DFT results

Within r2SCAN, K3NaSi4 (potassium sodium silicide) (P21/c) is found to have an average net Bader charge per K atom of 0.76 e, an average net Bader charge per Na atom of 0.80 e and an average net Bader charge per Si atom of -0.77 e.
Within r2SCAN, the Ta-Nb-Sn compound Ta14NbSn (Cmmm) is found to have an average net Bader charge per Ta atom of 0.05 e, an average net Bader charge per Nb atom of 0.17 e and an average net Bader charge per Sn atom of -0.88 e.
Within r2SCAN+rVV10, C2H8N10 (P21/c) is found to have an average net Bader charge per C atom of 1.79 e, an average net Bader charge per H atom of 0.49 e and an average net Bader charge per N atom of -0.75 e.
Within r2SCAN, the La-Pd-Al compound La3Pd3Al8 (Immm) is found to have an average net Bader charge per La atom of 1.36 e, an average net Bader charge per Pd atom of -1.94 e and an average net Bader charge per Al atom of 0.22 e.